First-principles data

* rhombohedral Ca4SiO6 (R-3c, #167): r2SCAN κL along the highest-κ direction at room temperature (r2SCAN, BTE) 7.52 W m⁻¹ K⁻¹
* orthorhombic ZnIrHf (Cmcm, #63), (021) face: r2SCAN surface energy 1.9 J/m²
* SrY2F8 (C2/m), (001) surface: r2SCAN surface energy 0.6 J/m²
* monoclinic double perovskite strontium yttrium niobate, gap: HSE06, wavelength: 589, thickness: 500: r2SCAN with independent particles and HSE06's gap, at 589 nm n at 589 nm (for ħω < direct Eg) 2.046, optical birefringence at λ = 589 nm (provided ħω is below the direct bandgap) 0.011
* monoclinic Ir2InO6 (P21/m, #11): r2SCAN ΔEf -1.1 eV per atom
* rhombohedral Sb2SeCl (R-3m, #166): r2SCAN+rVV10 magnetic moment 0.0 Bohr magnetons per atom
* tetragonal Sn2HgMgP4 (I-4, #82), temperature: 300, mass of: Mg, mass: 200.6: Boltzmann equation in r2SCAN+rVV10, with Mg's mass set to 200.6 coherence fraction κC/(κP + κC) at room temperature from r2SCAN BTE calculations with one element's mass modified 1.03 %, relative weight of four-phonon processes in the scattering of heat-conducting phonons at room temperature after changing the mass of one atomic species (r2SCAN Boltzmann transport) 22.8 %, phonon mean free path at 50% cumulative lattice thermal conductivity at room temperature (BTE, r2SCAN, one element's mass changed) 156.7 nm, lattice thermal conductivity along the a axis at room temperature from the Boltzmann transport equation in r2SCAN with the atomic mass of one element changed 4.88 W m⁻¹ K⁻¹, r2SCAN lattice thermal conductivity κ_lat in the b direction at room temperature from the Boltzmann transport equation with one element's mass altered 4.88 W m⁻¹ K⁻¹, κph ∥ c (300 K, phonon BTE, DFT-r2SCAN, modified mass for one element) 4.76 W m⁻¹ K⁻¹
* CaCdSn2As4 (I-4): r2SCAN+rVV10 ΔEf -0.3 eV per atom
* trigonal Zn2MgP2 (P-3m1, #164): r2SCAN ρ_calc 4.17 g/cc, energy above the convex hull of competing phases -28 meV/atom, cohesive energy of the solid 2.77 eV per atom
* chalcopyrite zinc tin phosphide: Meep, on r2SCAN+rVV10 with the gap of HSE06 193 nm extinction ratio as a wire-grid polarizer 21.5 dB, wire-grid polarizer transmittance at 193 nm 36 %
* cubic CdNa6Cl8 (Fm-3m, #225): r2SCAN volume per atom 24 Å^3/atom
* monoclinic NiFe3As4 (Pm, #6), element: Fe: r2SCAN, contact part contact contribution to the magnetic hyperfine field at the Fe site 3.4 T
* SrAu2SiSe4 (I222): a photodiode's simulation (drift-diffusion, with HSE06's gap and carriers and r2SCAN+rVV10's spectrum) (remark: for evenly absorbed light, since the calculation absorbs none) photodiode cut-off frequency 2.40 GHz, J_sat 582.6 A/cm²
* KCuSe2 (P4/mbm), no spin: rev-vdW-DF2 ΔEf -0.6 eV per atom
* cubic InAu (Pm-3m, #221): G0W0 from r2SCAN excited-electron lifetime at 2 eV from one-shot GW 11.6 fs, single-shot GW inelastic MFP of excited electrons at 2 eV 18.6 nm, single-shot GW inelastic MFP of excited electrons at 5 eV 4.5 nm, τh at 2 eV (G₀W₀) 12.3 fs, G0W0 hole inelastic mean free path at 2 eV 15.3 nm
* monoclinic silver(I,III) oxide (AgO) (P21/c, #14): r2SCAN ΔEf -0.2 eV per atom; vs measured: formation enthalpy = -24.3 kJ/mol for Ag2O2, or -0.063 eV/atom (single crystal, 298 K)
* triclinic La2Pb4O7 (P-1, #2): r2SCAN with independent particles and HSE06's gap, at long wavelengths independent-particle birefringence Δn in the long-wavelength limit 0.074, independent-particle refractive index in the long-wavelength limit 2.14
* trigonal Ru2Sc3Li (P-3m1, #164): r2SCAN ρ_calc 5.62 g/cc, energy above the convex hull of competing phases 52 meV/atom, cohesive energy of the solid 4.79 eV per atom, total density of states (TDOS) at EF 0.51 per eV per atom
* orthorhombic K3B5O10H2 (Fdd2, #43): r2SCANh, of the electrons alone, at long wavelengths n_max − n_min 0.052, n 1.485
* rhombohedral ZnCdTeSe (R3m, #160): r2SCAN+rVV10 bulk modulus B 53 GPa
* monoclinic ordered Sc2Te2.5Se0.5 (C2/m, #12): Boltzmann equation in r2SCAN (remark: without scattering by electrons) ratio of largest to smallest principal lattice thermal conductivity at room temperature from the phonon Boltzmann equation at the r²SCAN level 2.45, smallest eigenvalue of the κL tensor at room temperature (r2SCAN-BTE) 1.39 W m⁻¹ K⁻¹, isotropic average of the lattice thermal conductivity at room temperature at the r2SCAN level 2.27 W m⁻¹ K⁻¹
* Tl2Hg3S4 (C2/c): r2SCAN+rVV10 magnetic moment 0.0 Bohr magnetons per atom
* wurtzite gallium(III) nitride: ensemble Monte Carlo (on r2SCAN's valleys corrected by HSE06) electron drift velocity reduction from E_peak to 2E_peak 36 %, maximum of the electron velocity–field curve 3.24 10⁷ cm/s, field required for 90% of maximum electron velocity 130 kV/cm, electron mobility parallel to the electric field (Monte Carlo) 2200 cm²/(V s), electron peak-velocity field 190 kV/cm, ensemble-averaged electron energy at a field strength of 300 kV/cm 1.472 eV
* orthorhombic Mg2BaF6 (Pnma, #62): an optimally tuned hybrid (PBE-based, with a spin-orbit correction) calculated lowest direct band gap minus fundamental band gap from the optimally tuned hybrid 0.00 eV